Q: What does DD-RSH-CAM give for Be on Ta's site in ferroelectric LiTaO3 (space group R3c) (remark: this charge state isn't settled)?
A: The shortest Be–O bond length, q = 0 is 1.58 Å, the off-center distance of the Be dopant, charge state 0 is 0.86 Å, the shortest Be–O bond length, q = -3 is 1.55 Å and the off-center distance of the Be dopant, charge state -3 is 1.00 Å.

Q: What does r²SCAN give for the Be_Sn defect in ordered inverse spinel dizinc stannate (space group P4122) (remark: this charge state isn't settled)?
A: The shortest Be–O bond length, q = +2 is 1.60 Å, the off-center distance of the Be dopant, charge state +2 is 0.83 Å, the shortest Be–O bond length, q = +1 is 1.61 Å, the off-center distance of the Be dopant, charge state +1 is 0.73 Å, the shortest Be–O bond length, q = -1 is 1.57 Å and the off-center distance of the Be dopant, charge state -1 is 0.82 Å.

Q: What does DD-RSH-CAM give for the Be_La defect in rhombohedral lanthanum aluminium oxide?
A: The shortest Be–O bond length, q = +1 is 1.65 Å, the off-center distance of the Be dopant, charge state +1 is 1.23 Å, the shortest Be–O bond length, q = 0 is 1.55 Å, the off-center distance of the Be dopant, charge state 0 is 1.41 Å, the shortest Be–O bond length, q = -1 is 1.54 Å and the off-center distance of the Be dopant, charge state -1 is 1.41 Å.